Calculated properties

With PET-OMAD-S (machine-learned potential), we obtain for cubic NaLiZn<sub>3</sub>Te<sub>4</sub> in F-43m (2 + 2 superlattice) a shear modulus (Hill average) of 10.93 GPa and a Young's modulus (Hill average) of 29.56 GPa.
Calculations on CoCu in P4/nmm (2 + 2 superlattice) with PET-OMat-S (machine-learned potential) yield a shear modulus (Hill average) of 68.38 GPa, a Young's modulus (Hill average) of 179.9 GPa, a Poisson's ratio (Hill average) of 0.315, a longitudinal speed of sound in a polycrystal of 5.316 km/s, a transverse speed of sound in a polycrystal of 2.761 km/s and an elastic Debye temperature of 409.5 K.
With SevenNet-0 (machine-learned potential), we obtain for tetragonal MgZnCd<sub>2</sub>O<sub>4</sub> in P4/mmm (1 + 1 superlattice) a shear modulus (Hill average) of 49.30 GPa, a Young's modulus (Hill average) of 133.5 GPa, an elastic constant C11 of 203.6 GPa, an elastic constant C12 of 127.2 GPa, an elastic constant C13 of 125.7 GPa and an elastic constant C33 of 205.9 GPa.
With MACE-MPA-0 (machine-learned potential), we obtain for monoclinic Pb<sub>3</sub>CdSe<sub>4</sub> in C2/m a shear modulus (Hill average) of 18.14 GPa, a Young's modulus (Hill average) of 47.94 GPa, a highest zone-centre vibration of the computed cell of 140.6 cm⁻¹, a Poisson's ratio (Hill average) of 0.321, a longitudinal speed of sound in a polycrystal of 2.997 km/s and a transverse speed of sound in a polycrystal of 1.538 km/s.
With EAM (force field), we obtain for cubic TiWCo<sub>4</sub> in F-43m a shear modulus (Hill average) of 75.80 GPa, a Young's modulus (Hill average) of 201.2 GPa, an elastic constant C11 of 273.3 GPa, an elastic constant C12 of 154.1 GPa and an elastic constant C44 of 89.05 GPa.
Calculations on Co2Pt3PdNi2 in Pmm2 with SevenNet-0 (machine-learned potential) yield a shear modulus (Hill average) of 65.72 GPa, a Young's modulus (Hill average) of 178.8 GPa and a highest zone-centre vibration of the computed cell of 216.7 cm⁻¹.
With PET-OMat-S (machine-learned potential), we obtain for trigonal Pb<sub>2</sub>MnSe<sub>2</sub>Te in P3m1 a shear modulus (Hill average) of 18.98 GPa, a Young's modulus (Hill average) of 49.63 GPa, an elastic constant C11 of 64.13 GPa, an elastic constant C12 of 28.49 GPa, an elastic constant C13 of 34.37 GPa and an elastic constant C33 of 63.49 GPa.
Calculations on hexagonal MoWRe<sub>6</sub> in P-6m2 (1 + 1 superlattice) with PET-OMAD-S (machine-learned potential) yield a shear modulus (Hill average) of 86.04 GPa, a Young's modulus (Hill average) of 236.5 GPa, an elastic constant C11 of 452.1 GPa, an elastic constant C12 of 285.5 GPa, an elastic constant C13 of 224.8 GPa and an elastic constant C33 of 455.0 GPa.
Calculations on CaAlIn in P-4m2 (2 + 2 superlattice) with PET-OMat-S (machine-learned potential) yield a shear modulus (Hill average) of 26.42 GPa, a Young's modulus (Hill average) of 65.35 GPa, a Poisson's ratio (Hill average) of 0.237, a longitudinal speed of sound in a polycrystal of 4.329 km/s, a transverse speed of sound in a polycrystal of 2.543 km/s and an elastic Debye temperature of 288.4 K.
With PET-OMAD-S (machine-learned potential), we obtain for tetragonal CsSc<sub>2</sub>CAs in P4mm a shear modulus (Hill average) of 13.06 GPa, a Young's modulus (Hill average) of 34.62 GPa, an elastic constant C11 of 77.83 GPa, an elastic constant C12 of 39.77 GPa, an elastic constant C13 of 12.56 GPa and an elastic constant C33 of 40.25 GPa.
With SevenNet-0 (machine-learned potential), we obtain for monoclinic Cu<sub>4</sub>CoNiSn<sub>2</sub> in C2/m (2 + 2 superlattice) a shear modulus (Hill average) of 29.58 GPa and a Young's modulus (Hill average) of 82.54 GPa.
With PET-OMAD-S (machine-learned potential), we obtain for tetragonal HgAs<sub>2</sub> in I4<sub>1</sub>22 a shear modulus (Hill average) of 16.94 GPa, a Young's modulus (Hill average) of 44.34 GPa, an elastic constant C11 of 42.87 GPa, an elastic constant C12 of 31.38 GPa, an elastic constant C13 of 34.36 GPa and an elastic constant C33 of 76.46 GPa.